Calculated properties

With HSE06 hybrid DFT, we obtain for Ga on Si's site next to Te on Si's site in diamond cubic Si in Fd-3m (charge 0, spin 1/2, about C3v symmetry, nucleus: Te with 3 Si at 2.61 to 2.62 Å and 1 Ga at 2.72 Å, part of the defect, 2.61 Å from the atom with the most spin) (remark: the cell is far too small for this state; sensitive to the k-mesh; the isotropic part lacks core polarization; in a test radical the isotropic part was over 25% off the all-electron value) a smallest-magnitude principal value of the ¹²⁵Te hyperfine tensor of -2281 MHz, a second-largest-magnitude principal hyperfine constant of ¹²⁵Te of -2281 MHz and a ¹²⁵Te hyperfine coupling, principal component largest in absolute value of -2368 MHz.